{"compound": "BaP4Te2", "space_group": "Pnma, No. 62", "method": "HSE06+SOC", "undoped Seebeck coefficient (a, 900 K) [μV/K]": 206, "undoped Seebeck coefficient (b, 900 K) [μV/K]": -563, "undoped Seebeck coefficient (c, 900 K) [μV/K]": -240}
{"compound": "chalcopyrite CuGaS2", "space_group": "I-42d", "system": "holes", "method": "HSE06+SOC", "Seebeck coefficient at 600 K (doping 1e+18 per cm³) [μV/K]": 666, "Seebeck coefficient at 600 K (doping 1e+19 per cm³) [μV/K]": 469, "Seebeck coefficient at 600 K (doping 1e+20 per cm³) [μV/K]": 282, "Seebeck coefficient at 600 K (doping 1e+21 per cm³) [μV/K]": 127}
{"compound": "yttrium oxynitrate (YO(NO3))", "space_group": "Pcca, No. 54", "method": "r2SCAN+rVV10", "mean phonon frequency (Y) [cm-1]": 193, "mean phonon frequency (N) [cm-1]": 938, "mean phonon frequency (O) [cm-1]": 477}
{"compound": "Rb2LiVS4", "space_group": "Fddd, No. 70", "method": "r2SCAN+rVV10", "vibrational free energy (50 K) [meV/atom]": 38, "vibrational free energy (100 K) [meV/atom]": 33, "vibrational free energy (200 K) [meV/atom]": 12, "vibrational free energy (298 K) [meV/atom]": -19, "vibrational free energy (600 K) [meV/atom]": -154, "vibrational free energy (1000 K) [meV/atom]": -392}